Calculated properties

NaCl-type RbH, holes by r2SCAN+SOC -> thermoelectric power at 600 K and a carrier density of 1e+18 cm⁻³ 738 μV/K, thermoelectric power at 600 K and a carrier density of 1e+19 cm⁻³ 540 μV/K, thermoelectric power at 600 K and a carrier density of 1e+20 cm⁻³ 344 μV/K, thermoelectric power at 600 K and a carrier density of 1e+21 cm⁻³ 164 μV/K
SbAsTeSe2 (R3m, no. 160) by r2SCAN+SOC (remark: The undoped crystal's own electrons and holes change the coefficient by 10 μV/K or more up to 10¹⁹ per cm³ at 600 K and up to 10²⁰ at 900 K, and the second set's often at heavier doping and lower temperature too. Those values hang on the gap, and on giving electrons and holes the same relaxation time. r2SCAN usually makes a gap too narrow. HSE06 gives these bands a gap of 0.32 eV) -> number density of carriers of each sign without doping at 300 K 6.5e+16 cm⁻³, number density of carriers of each sign without doping at 600 K 1.7e+18 cm⁻³, number density of carriers of each sign without doping at 900 K 1e+19 cm⁻³
YPd (Cmcm) by DFT-r2SCAN -> rms displacement of Y along the a axis at 298 K 0.091 Å, b-axis RMS displacement of Y at 298 K 0.089 Å, rms vibrational amplitude of yttrium in the c direction at 298 K 0.098 Å, rms displacement of Pd along the a axis at 298 K 0.120 Å, b-axis RMS displacement of Pd at 298 K 0.099 Å, rms vibrational amplitude of palladium in the c direction at 298 K 0.094 Å
LaGa2Al2 (I4/mmm, no. 139) by DFT-r2SCAN -> superconducting gap Δ 0.17 meV, relative width of the superconducting gap distribution 24 %, London penetration length 46 nm, superconducting coherence length 590 nm, Sommerfeld constant γ including the electron-phonon factor (1 + λ) 7.6 mJ/(K² mol of formula units), density of states at the Fermi level for both spins 0.43 per eV per atom
In3AsSe3 (Pmn2_1, no. 31) by HSE06+SOC -> a-axis electrical conductivity per relaxation time σ/τ of the undoped material at 600 K 0.00036 ×10¹⁸ per Ω m s, a-axis electrical conductivity per relaxation time σ/τ of the undoped material at 900 K 0.016 ×10¹⁸ per Ω m s, undoped electrical conductivity over relaxation time along the b axis at 600 K 0.00023 ×10¹⁸ per Ω m s, undoped electrical conductivity over relaxation time along the b axis at 900 K 0.010 ×10¹⁸ per Ω m s, relaxation-time-normalized electrical conductivity of the undoped crystal parallel to the c axis at 600 K 0.00026 ×10¹⁸ per Ω m s, relaxation-time-normalized electrical conductivity of the undoped crystal parallel to the c axis at 900 K 0.012 ×10¹⁸ per Ω m s
LiBaBO3 (P2_1/c, no. 14), 300 K by DFT-r2SCAN -> phonon thermal conductivity along the a axis 1.6 W m⁻¹ K⁻¹, κ_L,b 1.8 W m⁻¹ K⁻¹, LTC along the c-axis 1.8 W m⁻¹ K⁻¹
CsYbS2 (R-3m, no. 166) by r2SCAN+rVV10 -> Cs RMS displacement per axis at 0 K 0.046 Å, Yb RMS displacement per axis at 0 K 0.034 Å, S RMS displacement per axis at 0 K 0.052 Å
Mg3VO4 (Cmmm), at 300 K by r2SCAN+U -> heat-carrier mean free path (median) 53 nm, κ-weighted median phonon speed 5.1 km/s, median lifetime of the phonons responsible for heat conduction 9.4 ps
3R-WS2 (R3m, no. 160), electrons as charge carriers by HSE06+SOC -> thermoelectric power at 900 K and a carrier density of 1e+18 cm⁻³ -721 μV/K, thermoelectric power at 900 K and a carrier density of 1e+19 cm⁻³ -523 μV/K, thermoelectric power at 900 K and a carrier density of 1e+20 cm⁻³ -330 μV/K, thermoelectric power at 900 K and a carrier density of 1e+21 cm⁻³ -157 μV/K
Na2Cd3Br8 (C2/m, no. 12) by r2SCAN+rVV10 -> Na RMS displacement per axis at 0 K 0.077 Å, Cd RMS displacement per axis at 0 K 0.049 Å, Br RMS displacement per axis at 0 K 0.054 Å
ordered CdTe0.25Se0.75 (R3m, no. 160), holes by HSE06+SOC -> highest power factor normalised by the relaxation time at 300 K 3.5 ×10¹⁰ W/(m K² s), highest power factor normalised by the relaxation time at 600 K 6.0 ×10¹⁰ W/(m K² s), highest power factor normalised by the relaxation time at 900 K 8.3 ×10¹⁰ W/(m K² s)
LaY3Sc4O12 (Pm) by DFT-r2SCAN -> phonon contribution to the Helmholtz free energy (T = 50 K) 62 meV/atom, phonon contribution to the Helmholtz free energy (T = 100 K) 60 meV/atom, phonon contribution to the Helmholtz free energy (T = 200 K) 51 meV/atom, phonon contribution to the Helmholtz free energy (T = 298 K) 35 meV/atom, phonon contribution to the Helmholtz free energy (T = 600 K) -53 meV/atom, phonon contribution to the Helmholtz free energy (T = 1000 K) -226 meV/atom
Rb2NaMnO4 (P21/m), at 300 K by r2SCAN+U -> phonon thermal conductivity (κ_ph) 0.74 W m⁻¹ K⁻¹, isotopically pure κ_ph 0.74 W m⁻¹ K⁻¹, lattice thermal conductivity at a grain size of 100 nm 0.68 W m⁻¹ K⁻¹, phonon thermal diffusivity D_ph 0.37 mm²/s, C_V per unit volume 1.98 MJ/(m³ K), C_v-weighted anharmonic phonon linewidth as % of frequency 7.8
Sr6Sc2Al4O15 (C2) by DFT-r2SCAN -> C11 191 GPa, C12 59.4 GPa, C13 91.6 GPa, C22 219 GPa, C23 67.6 GPa, C33 202 GPa
K2Se3 (Cmc2_1, no. 36), electrons as charge carriers by r2SCAN+SOC (remark: The undoped crystal's own electrons and holes change the coefficient by 10 μV/K or more up to 10¹⁸ per cm³ at 900 K, and the second set's often at heavier doping and lower temperature too. Those values hang on the gap, and on giving electrons and holes the same relaxation time. r2SCAN usually makes a gap too narrow. HSE06 gives these bands a gap of 1.49 eV) -> thermoelectric power at 900 K and a carrier density of 1e+18 cm⁻³ -520 μV/K, thermoelectric power at 900 K and a carrier density of 1e+19 cm⁻³ -425 μV/K, thermoelectric power at 900 K and a carrier density of 1e+20 cm⁻³ -233 μV/K, thermoelectric power at 900 K and a carrier density of 1e+21 cm⁻³ -63 μV/K
SrGe4O9 (P321, no. 150) by DFT-r2SCAN -> rms vibrational amplitude of strontium in the c direction at 298 K 0.147 Å, u_rms of Sr perpendicular to c at 298 K 0.107 Å, rms vibrational amplitude of germanium in the c direction at 298 K 0.068 Å, u_rms of Ge perpendicular to c at 298 K 0.073 Å, rms vibrational amplitude of oxygen in the c direction at 298 K 0.094 Å, u_rms of O perpendicular to c at 298 K 0.091 Å
Ca2TiTaO6 (P2_1/m, no. 11) by r2SCAN+U -> E_f -3.39 eV per atom
BaSeS3 (Pnma) by r2SCAN+rVV10 -> phonon contribution to the Helmholtz free energy (T = 50 K) 31 meV/atom, phonon contribution to the Helmholtz free energy (T = 100 K) 27 meV/atom, phonon contribution to the Helmholtz free energy (T = 200 K) 5 meV/atom, phonon contribution to the Helmholtz free energy (T = 298 K) -26 meV/atom, phonon contribution to the Helmholtz free energy (T = 600 K) -166 meV/atom, phonon contribution to the Helmholtz free energy (T = 1000 K) -410 meV/atom
Hf2Ru3Sb2 (R3m, no. 160) by DFT-r2SCAN -> Hf phonon band center 133 cm-1, Ru phonon band center 183 cm-1, Sb phonon band center 157 cm-1
RhGa4Al (I4/mcm, no. 140) by DFT-r2SCAN -> critical temperature for superconductivity with Coulomb parameter μ* = 0.10 7.8 K, critical temperature for superconductivity with Coulomb parameter μ* = 0.16 4.7 K
Zn2GaO2N (Cmc2_1, no. 36) by DFT-r2SCAN -> rms displacement of O along the a axis at 298 K 0.074 Å, b-axis RMS displacement of O at 298 K 0.075 Å, rms vibrational amplitude of oxygen in the c direction at 298 K 0.077 Å, rms displacement of N along the a axis at 298 K 0.078 Å, b-axis RMS displacement of N at 298 K 0.072 Å, rms vibrational amplitude of nitrogen in the c direction at 298 K 0.069 Å
Gd5Y11O24 (P1, no. 1) by r2SCAN and HSE06 (remark: signs depend on the cell's orientation) -> piezoelectric stress constant (e21) -0.02 C/m², piezoelectric stress constant (e22) -0.04 C/m², piezoelectric stress constant (e23) -0.02 C/m², piezoelectric stress constant (e24) 0.00 C/m², piezoelectric stress constant (e25) 0.00 C/m², piezoelectric stress constant (e26) 0.01 C/m²
Cu2O (I4_1/amd, no. 141) by DFT-r2SCAN -> Kurtz–Perry effective second-harmonic generation coefficient d_KP 0.00 pm/V, largest nonlinear optical coefficient d with fundamental and second harmonic polarised in the same direction 0.00 pm/V
Cu3VO4 (I-42m, no. 121), holes by HSE06+SOC -> thermoelectric power at 900 K and a carrier density of 1e+18 cm⁻³ 840 μV/K, thermoelectric power at 900 K and a carrier density of 1e+19 cm⁻³ 642 μV/K, thermoelectric power at 900 K and a carrier density of 1e+20 cm⁻³ 444 μV/K, thermoelectric power at 900 K and a carrier density of 1e+21 cm⁻³ 248 μV/K
CaLa2Te4 (P2/m, no. 10), 300 K by r2SCAN+rVV10 -> wavenumber below which vibrational modes carry 50% of the heat current 36 cm-1, wavenumber below which vibrational modes carry 90% of the heat current 96 cm-1
BiGaTe (Pm, no. 6), 300 K by r2SCAN+rVV10 -> phonon thermal conductivity along the a axis 2.0 W m⁻¹ K⁻¹, κ_L,b 5.2 W m⁻¹ K⁻¹, LTC along the c-axis 0.90 W m⁻¹ K⁻¹
thenardite-type Cd2SiO4 by DFT-r2SCAN -> cell volume per atom 12.5 Å³ per atom
AlTa3(PO4)6 (R3, no. 146), holes by HSE06+SOC (remark: The holes are so heavy that they may hop rather than move in bands, which the calculation assumes) -> highest power factor normalised by the relaxation time at 300 K 5.2 ×10¹⁰ W/(m K² s), highest power factor normalised by the relaxation time at 600 K 6.2 ×10¹⁰ W/(m K² s), highest power factor normalised by the relaxation time at 900 K 5.6 ×10¹⁰ W/(m K² s)
SeS (P1, no. 1), holes by r2SCAN+SOC -> thermoelectric power at 600 K and a carrier density of 1e+18 cm⁻³ 667 μV/K, thermoelectric power at 600 K and a carrier density of 1e+19 cm⁻³ 469 μV/K, thermoelectric power at 600 K and a carrier density of 1e+20 cm⁻³ 276 μV/K, thermoelectric power at 600 K and a carrier density of 1e+21 cm⁻³ 106 μV/K
BaSnS2 (P2_1/c, no. 14) by r2SCAN+rVV10 -> rms displacement of Ba along the a axis at 298 K 0.134 Å, b-axis RMS displacement of Ba at 298 K 0.117 Å, rms vibrational amplitude of barium in the c direction at 298 K 0.106 Å, rms displacement of Sn along the a axis at 298 K 0.113 Å, b-axis RMS displacement of Sn at 298 K 0.136 Å, rms vibrational amplitude of tin in the c direction at 298 K 0.130 Å
La3BeInS7 (P63) by DFT-r2SCAN -> phonon cut-off frequency ν_max 498 cm-1, maximum ω_LO(Γ) 495 cm-1, average phonon frequency 201 cm-1, Debye temperature from the mean lattice vibrational frequency 386 K, maximum phonon gap 140 cm-1, phonon zero-point energy E_ZP 37.4 meV/atom
BaAsSe2 (C2, no. 5) by r2SCAN+rVV10 and r2SCAN -> maximum longitudinal piezoelectric stress coefficient 0.26 C/m², magnitude of the hydrostatic piezoelectric strain constant 2.2 pC/N, largest squared thickness coupling factor 1.5 %, largest effective e_31 of a substrate-clamped film 0.46 C/m², highest piezoelectric harvester figure of merit 1.6 GPa